First-principles data

dissociation of adsorbed Ti(CH₃)Cl into adsorbed TiCl and CH₃ on Si/Ti-terminated C54-TiSi₂(131) (axis setting a < b < c) by RPBE//rev-vdW-DF2 (remark: this method puts whole depositions too far uphill) -> surface reaction energy ΔE, each adsorbate in its own cell 0.83 eV
amorphous-phase Ga₂O₃, O atom (bonded to 3 Ga; 3.60 Å from the defect) at interstitial H (charge -1; as a hydroxyl; nearest metals Ga at 2.4 Å, Ga at 2.6 Å, Ga at 3.0 Å, Ga at 3.4 Å and Ga at 3.4 Å) by r²SCAN (remark: not checked against measurements; a learned potential made the glass; metals trap two of the electrons; includes a lasting rearrangement of the glass; without the cell's charged background, about 0.2 eV higher per unit of positive charge; with the core hole its sign may differ) -> initial-state O 1s core-level shift (CLS) from the mean O binding energy in the defect-free film 0.51 eV, initial-state O 1s core-level binding energy shift relative to the same atom in the defect-free structure 0.18 eV
the gas-phase protolysis Al(CH3CH(CH3)O)(CH3)(NH2) + NH3 → Al(CH3CH(CH3)O)(NH2)2 + CH4 by ωB97X-D3(BJ) -> ΔS‡(298 K, 1 bar) relative to separated reactants on the singlet surface -150.6 J/(mol K), ZPE(TS) − ΣZPE(isolated reactants) for the singlet path -3.4 kJ/mol
the aqueous cleavage of the Si-Cl bond of Si(SiH3)3-Cl (a cluster model of silicon after a halogen's etch) by OH⁻, no further explicit waters, etchant at 1 mol/L, direct path with no adduct by DLPNO-CCSD(T)/CBS//B3LYP-D4 plus ωB97M-V/SMD solvation (remark: this method missed its lab check; with so few waters the separated reactants lie too high, so the etchant seems too reactive) -> Gibbs free energy of the reactant complex relative to the separated reactants at 25 °C 19.0 kJ/mol, G(product complex) − G(separated reactants) at 25 °C -121.9 kJ/mol
a shorted capacitor of wurtzite Al0.86B0.14N (0001) between Ta-ended TaN(111) electrodes, 8 cation planes thick, ordered alloy with zigzag chains of the rarer cation, rock-salt TaN strained to fit the film, single domain, at the interface that the polarization points toward by r2SCAN+rVV10 (remark: not checked against measurements; an interface reacted; the film reconstructed here) -> areal density of contacts between boron in the film and tantalum in the electrode 1.8 per nm², min. contact length (film B to electrode Ta) 2.87 Å, average contact length d_avg from boron in the film to tantalum in the electrode 2.87 Å
AlFI* → AlF* + I* on the Al-terminated NiAl(100) surface by rev-vdW-DF2 (remark: the saddle is mainly another motion than the bond's breaking) -> transition-state Al–I bond length for the bond being broken 2.90 Å, imaginary frequency of the transition state (magnitude, rigid slab) 14 cm^-1, net Bader charge on the adsorbate in the activated complex -0.80 e, ΔE_ZPE‡ for the forward reaction 0.00 eV
single H adatom on the Ti(0001) surface by transition-state theory on RPBE with PBEsol's prefactor (remark: the same calculation in r2SCAN+rVV10 missed its lab check on barriers) -> single-path hopping rate in the most favourable direction at 25 °C 1.7e+09 s⁻¹, single-path hopping rate in the most favourable direction at 100 °C 1.1e+10 s⁻¹, single-path hopping rate in the most favourable direction at 250 °C 9.3e+10 s⁻¹
GaAs (F-43m) with Ca on 1.56% of the Ga sites (3.4×10²⁰ cm⁻³), periodic array of neutral dopants, at the undoped r2SCAN lattice, no spin-orbit coupling by r²SCAN (remark: not checked against measurements) -> hole Fermi energy measured down from the top of the valence band 0.106 eV, E_C − E_F 1.018 eV